Computed values

- titanium monoaluminide (P4/mmm), L1_0, uniaxial tensile stress along [110] with the remaining stress components relaxed to zero: RPBE true stress σ at a tensile strain of 1% 1.42 GPa, true stress σ at a tensile strain of 2.5% 3.37 GPa, true stress σ at a tensile strain of 5% 5.91 GPa
- an extra Ti atom in organosilicate glass (SiCOH) with CH2 as a quarter of its bridges, charge 0, mean over cells' lowest sites: r2SCAN+rVV10 on r2SCAN geometries (remark: not checked against measurements; the glass is a bond-switching model) heat of solution relative to bulk Ti 1.96 eV, solution energy relative to a free Ti atom -2.91 eV